Simulation summary

[r²SCAN molecular dynamics] bare 4H-SiC(11-20), recoil ejection of C from the surface, kick along the outward normal to the C atom, which has 3 C-Si bonds to the surface and is outermost, 1.07 nm² cell at 0 K (remark: not checked against measurements): residual outward E_k of escaped C (est., E_recoil = 10.97 eV) = 0.28 eV, residual outward E_k of escaped C (est., E_recoil = 13.18 eV) = 2.94 eV